DFT results

r2SCAN+rVV10 run on unsupported (001) nanosheet comprising 6 cationic layers of m-HfO2 (P21/c), with 1 NH in place of 1 O per face in a 26 Å² surface unit cell (remark: not checked against measurements) finished: effective coordination number in cation layer 1 (counted from the surface, mean of both faces) = 5.0, effective coordination number in cation layer 2 (counted from the surface, mean of both faces) = 6.4, effective coordination number in cation layer 3 (counted from the surface, mean of both faces) = 6.6
r2SCAN+rVV10 run on unsupported (112) nanosheet comprising 8 cationic layers of t-Hf0.5Zr0.5O2 (P42/nmc), indexing basis (a, b, c) = (3.6, 3.6, 5.2) Å, interleaved Hf and Zr planes, ε∥ = +1.5% (biaxial), both faces bare (remark: not checked against measurements; it may have no barrier to the lower form; only metastable) finished: effective coordination number in cation layer 1 (counted from the surface, mean of both faces) = 4.7, effective coordination number in cation layer 2 (counted from the surface, mean of both faces) = 5.9, effective coordination number in cation layer 3 (counted from the surface, mean of both faces) = 6.9, effective coordination number in cation layer 4 (counted from the surface, mean of both faces) = 6.2
r2SCAN+rVV10 run on a free-standing (011) film of 8 cation layers cut from polar orthorhombic (Pca21) ZrO2, polar axis c, with 5 H2O taken up on each face per 38 Å² cell (remark: not checked against measurements) finished: effective coordination number in cation layer 1 (counted from the polarization's positive face) = 6.5, effective coordination number in cation layer 2 (counted from the polarization's positive face) = 6.8, effective coordination number in cation layer 3 (counted from the polarization's positive face) = 6.5, effective coordination number in cation layer 4 (counted from the polarization's positive face) = 6.5, effective coordination number in cation layer 5 (counted from the polarization's positive face) = 6.4, effective coordination number in cation layer 6 (counted from the polarization's positive face) = 6.5
r2SCAN+rVV10 run on free-standing wurtzite (P6_3mc) AlN(0001) slab with 3 cation layers, (2×2) surface cell of 33 Å², F⁻ added to the positive face and H⁺ to the negative face, 3 of each (remark: not checked against measurements) finished: effective coordination number in cation layer 1 (counted from the polarization's positive face) = 3.8, effective coordination number in cation layer 2 (counted from the polarization's positive face) = 4.0, effective coordination number in cation layer 3 (counted from the polarization's positive face) = 3.9
r2SCAN+rVV10 run on a free-standing (01-12) film of 8 cation layers cut from α (corundum, R-3c) Al2O3, indexed on a 4.8 × 4.8 × 13.0 Å cell, with 1 × (O replaced by 2 F) on each face per 24 Å² cell (remark: not checked against measurements) finished: effective coordination number in cation layer 1 (counted from the surface, mean of both faces) = 4.7, effective coordination number in cation layer 2 (counted from the surface, mean of both faces) = 5.8, effective coordination number in cation layer 3 (counted from the surface, mean of both faces) = 5.8, effective coordination number in cation layer 4 (counted from the surface, mean of both faces) = 5.8
r2SCAN+rVV10 run on substrate-free cubic CeO2 film (Fm-3m fluorite phase, (111) orientation, 4 cation layers), no adsorbates (remark: not checked against measurements) finished: effective coordination number in cation layer 1 (counted from the surface, mean of both faces) = 7.0, effective coordination number in cation layer 2 (counted from the surface, mean of both faces) = 8.0